[DFT-r2SCAN] Al3 Np1 (#221), neutral vacant Al site, 32 atoms per supercell (remark: doubtful: the cells may be in different spin or electronic states, so their differences needn't come from the stated change): total magnetic moment per cell = 0.416 μB
[SevenNet-l3i5 (machine-learned potential)] Ba1 Ca3 Ge2 (#26), (110) surface plane, d_slab = 8.6 Å: E_surf = 0.4 J/m^2
[WC] Ca2 N2 Ni1 (#139), As substitutional on N, 1 in every 12 substituted: total magnetic moment per cell = 0.004 μB, largest local magnetic moment (spin contribution) = 0.979 μB
[r2SCAN+rVV10] Zr2NiCu (P21/m), (010) surface, 6.2 Å film: E_surf = 2.2 J/m^2
[PET-OMat-S (machine-learned potential)] Ag1 Mg2 Ni1 (#225), neutral vacant Ni site, 32-atom cell, μi = μi(pure element): E_form = 0.4 eV
[DFT-r2SCAN] Co13 Pd1 (#8), neutral vacant Co site (site 7 of 13), 42 atoms per supercell: density of states within about 0.4 eV of the Fermi energy = 0.847 states/eV per atom, spin polarization ratio near the Fermi energy = -69.26 %, total magnetic moment per cell = 69.83 μB, largest local magnetic moment (spin contribution) = 2.022 μB
[DFT-HSE06] AgGaO2 (Pna21), Al substituting for Ga, 1 in 8 (remark: doubtful: it includes the strain energy of another functional's geometry): substitution energy = -3.0 eV
[r2SCAN+D3(BJ)-ATM] Cl3 Cu1 Rb1 (#139), neutral interstitial O atom, 30-atom cell, μi = μi(pure element) (remark: doubtful: it includes the strain energy of another functional's geometry): E_form = 0.6 eV
[DFT-r2SCAN] Au2 Pd1 Sn6 (#12), (100) surface plane, d_slab = 20.2 Å: work function = 4.4 eV
[DFT-HSE06] Ag1 La2 Pt3 Si4 (#115): bulk modulus K = 143 GPa
[DFT-r2SCAN] SrCaInN (Cmcm), (001) surface, 9.9 Å film: work function = 3.2 eV
[DFT-PBEsol] Ba4 Ge1 O8 Si1 (#6): atomic volume = 17 Å^3/atom
[r2SCAN+D3(BJ)] β-InSe (#194), Au substitutional on In, 1 in every 16 substituted: a-axis lattice constant = 4.055 Å, lattice constant c = 16.60 Å, doped-site bond distance d_avg, averaged over the 4 nearest neighbours = 2.571 Å, relative change in volume per atom = -0.902 %
[DFT-r2SCAN] Ag3 Te2 (#3), Au substitutional on Ag (10-fold site), 1 in every 18 substituted: a-axis lattice constant = 4.354 Å, b = 6.660 Å, lattice constant c = 4.321 Å, doped-site bond distance d_avg, averaged over the 10 nearest neighbours = 2.973 Å, relative change in volume per atom = -0.057 %
[DFT-r2SCAN] La2 Ni1 O6 Zn1 (#12), neutral vacant Ni site, 40 atoms per supercell (remark: doubtful: the moment doesn't fit the electron count, so bands are partly filled on this k-mesh): total magnetic moment per cell = 3.857 μB, largest local magnetic moment (spin contribution) = 0.465 μB
[DFT-PBEsol] SrPt4Ga2 (P42/mnm), (001) surface, 6.0 Å film: E_surf = 1.6 J/m^2